Simulation summary

[r2SCAN] Ca6ZrO8 (space group Fm-3m): static dielectric constant = 12.8
[PBE] V₂BeO₆ (space group C222): static dielectric constant = 15.5
[r2SCAN] WTiLi₂O₆ (space group Pc): static dielectric constant = 34.2
[r2SCAN] dolomite-type SrSnB₂O₆: static dielectric constant = 8.9
[r2SCAN] ZnBeLi₂As₂ (space group P4̄m2): static dielectric constant = 19.7
[r2SCAN] Re₇Sr₄O₂₈Cl (space group P1): static dielectric constant = 5.2
[r2SCAN+rVV10] KSbF₆ (space group R3̄): static dielectric constant = 5.1
[r2SCAN+rVV10] NaClO₂ (space group C2/c): static dielectric constant = 4.4
[HSE06] BeHg₂BiF₇ (space group P1̄): static dielectric constant = 14.4
[r2SCAN+rVV10] Rb2MgCl4 (space group I4/mmm): static dielectric constant = 6.2
[r2SCAN] AuCsSe (space group Cmcm): static dielectric constant = 7.7
[r2SCAN+rVV10] BaHSI (space group P6₃mc): static dielectric constant = 6.3
[r2SCAN] KHoTi2O6 (space group Pbcm): static dielectric constant = 65.3
[r2SCAN+rVV10] Ga₂S₃ (space group Imm2): static dielectric constant = 9.1; vs expt.: Ga2S3 (γ, F-43m): static permittivity 7.5 (298 K, infrared reflectivity)
[r2SCAN] BiGaO3 (space group Pm): static dielectric constant = 62.9
[r2SCAN] Na₃AsS₃ (space group R3c): static dielectric constant = 11.1
[r2SCAN] TbRb₃Cl₆ (space group R3): static dielectric constant = 5.5
[r2SCAN] scheelite-type TcNaO₄: static dielectric constant = 7.4
[r2SCAN+rVV10] B4 MgS: static dielectric constant = 6.3; vs expt.: MgS (rock salt, Fm-3m): static permittivity 11
[r2SCAN] 3R-ScAgO₂: static dielectric constant = 12.2
[r2SCAN+rVV10] MgZrRhTl (space group F-43m): static dielectric constant = 39.0
[r2SCAN] WHg₂Te₂O₈ (space group P1̄): static dielectric constant = 13.3
[r2SCAN] ScLiF₄ (space group I4₁/a): static dielectric constant = 9.9
[r2SCAN+rVV10] Cs2NaBiBr6 (space group I4/m): static dielectric constant = 8.2